Calculations on Cu1 Ga8 Sc2 [P4/mmm, tetragonal] with BEEF-vdW yield a volumetric mass density of 6.05 g/cm^3, an E_compound − E_competing phases of 18 meV/atom and a Fermi-level density of states of 0.36 per eV per atom.
With r2SCAN meta-GGA, we obtain for Bi4 Pb1 S7 [C2/m, monoclinic] a net magnetic moment μ of 0.0 μ_B/atom.
With r2SCAN+rVV10, we obtain for bcc Pd (NSP calculation) a formation energy from the elements of 0.1 eV per atom.
With r2SCAN meta-GGA, we obtain for Cu6 In1 O8 [Fm-3m, cubic] a shear modulus G of 42 GPa and a modulus of elasticity in tension of 115 GPa.
With r2SCAN meta-GGA, we obtain for the (0001) surface of Yb2Zn17 [R-3m] a CH4 adsorption energy ΔE_ads in the molecular state from r2SCAN of -0.20 eV.
With HSE06 hybrid DFT, we obtain for AsTeS2 [P1] a calculated minimum direct band gap of 2.71 eV and a calculated band-gap energy (incl. SOC) of 2.28 eV.
Calculations on Ca7 Li1 O48 Si8 Te8 [P1, triclinic] with r2SCANh yield a calculated VBM–CBM gap of 1.5 eV.
With r2SCAN+rVV10, we obtain for the point defect V_Te^{0} in Hg1 Sn1 Te4 Tl2 [I-42m, tetragonal] a change in net spin moment caused by a single vacancy of 0.00 Bohr magnetons.